## c-Si (Fd-3m) containing 1.5×10²¹ Be atoms per cm³ on lattice sites (3.12 at.%), periodic array of neutral dopants, at the undoped r2SCAN lattice, no spin-orbit coupling
LAK on r2SCAN geometries results
remark: not checked against measurements; the band is ill-defined at some k-points
Fermi-surface band velocity as a fraction of the undoped band's, corrected for folding by the dopant superlattice: 0.98
unfolded spectral weight at the Fermi wave vector kF: 72 %
Be-projected weight of the band at EF: 6.6 %
projection of the pristine host band onto the atom the dopant replaces, at the Fermi surface: 3.1 %

## bare 4H-SiC(11-20), recoil ejection of C from the surface, kick along the outward normal to the C atom, which has 4 C-Si bonds to the surface and lies 1.56 Å below the highest atom, 1.07 nm² cell at 0 K, one trajectory after a recoil of 17.77 eV
r2SCAN molecular dynamics results
atomic-sphere-projected spin magnetic moment of the carbon at 37.7 fs into the trajectory: 0.76 μ_B
atomic-sphere-projected spin magnetic moment of the carbon at 45.92 fs into the trajectory: 0.87 μ_B
atomic-sphere-projected spin magnetic moment of the carbon at 58.26 fs into the trajectory: 0.96 μ_B
atomic-sphere-projected spin magnetic moment of the carbon at 72.76 fs into the trajectory: 1.03 μ_B

## Pd ad-cluster of 6 atoms on Ag(111), lowest flat-lying form
r2SCAN+rVV10 results
shortest intracluster Pd–Pd distance: 2.68 Å
shortest bond length to surface Ag: 2.68 Å
net atomic charge summed over the cluster, Bader method: -0.74 e
net spin magnetization of the cluster by Hirshfeld partitioning: 0.0 μ_B
binding energy of the cluster to the surface, relative to the free cluster in the same frozen geometry (positive if bound): 11.99 eV

## reaction Ir(cod)(Cp)* → Ir(cyclo[CCH2CH2CHCHCH2CH2CH])(Cp)* + H* on Ir(111) precovered with 7.4 O per nm², 1.61 nm² cell, cod: 1,5-cyclooctadiene
optB88-vdW//rev-vdW-DF2 results
remark: the same calculation in rev-vdW-DF2 missed its lab check on clean surfaces' barriers; the barrier may be too high, as the path starts above the reactants' lowest state; any barrier to entering the layer is left out
transition-state energy relative to the gas-phase reactant: -0.15 eV

## Ge(100) 2×1 with both atoms of every dimer bearing one Cl, etch step Br(g) → Br (on the site's own Ge), with none of the surface's bonds parted (the first reaction of Br• near the Ge-Ge dimer bond of (*Ge)2(*GeCl)GeCl), 1.28 nm² cell
RPBE//r2SCAN+rVV10 results
remark: not checked against measurements; its electronic state is in doubt; without the halogen atom's spin-orbit coupling
E(product) − E(separated reactants): -0.41 eV

## amorphous SiO2 with one OH group to six Si (modelled as Si36O75H6), reaction Si-OH + CH3OH → Si-OCH3 + H2O of one molecule with one Si-OH bond, at one 1.61 Å bond picked as typical, with the attacked Si bonded to 4 O, and the leaving O to 1 H and 1 Si at an angle of 127° to the bond
r2SCAN+rVV10 results
remark: the glass is a bond-switching model; the highest of 2 saddles; a higher saddle may lie on the way
calculated HOMO–LUMO gap of the transition-state cell at Γ: 4.98 eV

## HfSiO4 (I41/amd), Cu on Hf's site, charge 0, spin 3/2, about Cs symmetry, nucleus: O with 1 Si at 1.63 Å, 1 Cu at 1.99 Å and 1 Hf at 2.14 Å, 1.99 Å from the atom with the most spin, mean of 2 alike
DD-PBE0 on HSE06 geometries results
remark: a lower, rearranged state exists; the ground state is unsure
isotropic hyperfine parameter a for ¹⁷O: -20.0 MHz
¹⁷O dipolar hyperfine coupling T (A∥ = a_iso + 2T): -14.3 MHz
¹⁷O quadrupolar coupling constant CQ: 5.61 MHz
net unpaired spin inside the atomic Voronoi polyhedron: 0.240 electrons

## a-InGaO (In:Ga = 2:1), O atom (bonded to 1 In and 2 Ga at 1.86 to 2.10 Å), defect-free, quenched sample 7
r²SCAN results
remark: such values missed their lab check; a learned potential made the glass
¹⁷O quadrupolar coupling constant C_Q: 4.37 MHz
EFG asymmetry parameter η: 0.52